Q: What does HSE06 give for the (v_{O} + v_{O}) complex in α-aluminum(III) oxide (charge +1, spin 1/2, about Ci symmetry, nucleus: Al with 5 O at 1.84 to 1.95 Å, with the most spin, mean of 2 alike)?
A: The ²⁷Al quadrupolar coupling constant is 6.94 MHz, the η_EFG is 0.31, the spin density integrated over the atom's Voronoi cell is 0.172 electrons, the local s-channel spin population (PAW-sphere projection) is 0.015 electrons, the spin-up minus spin-down p occupation in the atom's PAW sphere is 0.025 electrons and the atomic d spin population ρd (PAW sphere) is 0.008 electrons.